## monoclinic AlGaS$_{3}$ in P2$_{1}$/m
r²SCAN+rVV10 results
EFG V$_{zz}$ (Ga): 10.7 ×10²¹ V/m²
EFG asymmetry parameter η at the Ga site: 0.71
absolute value of the nuclear quadrupole coupling constant of gallium: 44.2 MHz
highest-frequency Ga NQR line: 23.9 MHz
EFG V$_{zz}$ (Al): 2.46 ×10²¹ V/m²
EFG asymmetry parameter η at the Al site: 0.21

## ScTi2Cu4 in I4/mmm
r2SCAN results
EFG V$_{zz}$ (Sc): 0.47 ×10²¹ V/m²
EFG asymmetry parameter η at the Sc site: 0.00
absolute value of the nuclear quadrupole coupling constant of scandium: 2.49 MHz
highest-frequency Sc NQR line: 0.533 MHz
EFG V$_{zz}$ (Ti): 2.25 ×10²¹ V/m²
EFG asymmetry parameter η at the Ti site: 0.00

## CsAgHfSe3 in P21/m
r²SCAN+rVV10 results
EFG V$_{zz}$ (Cs): -6.92 ×10²¹ V/m²
EFG asymmetry parameter η at the Cs site: 0.90
absolute value of the nuclear quadrupole coupling constant of cesium: 0.574 MHz
highest-frequency Cs NQR line: 0.112 MHz
EFG V$_{zz}$ (Ag): -0.58 ×10²¹ V/m²
EFG asymmetry parameter η at the Ag site: 0.18

## tetragonal In$_{2}$Pd$_{5}$Ti in I4/mmm
r2SCAN results
EFG V$_{zz}$ (Ti): -0.35 ×10²¹ V/m²
EFG asymmetry parameter η at the Ti site: 0.00
absolute value of the nuclear quadrupole coupling constant of titanium: 2.08 MHz
highest-frequency Ti NQR line: 0.446 MHz
EFG V$_{zz}$ (In): -7.13 ×10²¹ V/m²
EFG asymmetry parameter η at the In site: 0.00

## Hg3Te2Br2 in I213
r²SCAN+rVV10 results
EFG V$_{zz}$ (Te): -12.9 ×10²¹ V/m²
EFG asymmetry parameter η at the Te site: 0.00
EFG V$_{zz}$ (Br): -7.71 ×10²¹ V/m²
EFG asymmetry parameter η at the Br site: 0.00
absolute value of the nuclear quadrupole coupling constant of bromine: 57.5 MHz
highest-frequency Br NQR line: 28.8 MHz

## orthorhombic TiFeBiPbO$_{6}$ in Imm2
r²SCAN+U results
EFG V$_{zz}$ (Fe): -4.13 ×10²¹ V/m²
EFG asymmetry parameter η at the Fe site: 0.43
EFG V$_{zz}$ (Ti): -1.28 ×10²¹ V/m²
EFG asymmetry parameter η at the Ti site: 0.66
absolute value of the nuclear quadrupole coupling constant of titanium: 7.63 MHz
highest-frequency Ti NQR line: 1.56 MHz

## tetragonal IrCoScB$_{2}$ in I$\bar{4}$m2
r2SCAN results
EFG V$_{zz}$ (Sc): -5.38 ×10²¹ V/m²
EFG asymmetry parameter η at the Sc site: 0.00
absolute value of the nuclear quadrupole coupling constant of scandium: 28.6 MHz
highest-frequency Sc NQR line: 6.14 MHz
EFG V$_{zz}$ (Co): 2.53 ×10²¹ V/m²
EFG asymmetry parameter η at the Co site: 0.00

## LaRuGeSi2 in I4mm
r2SCAN results
EFG V$_{zz}$ (Si): 7.24 ×10²¹ V/m²
EFG asymmetry parameter η at the Si site: 0.35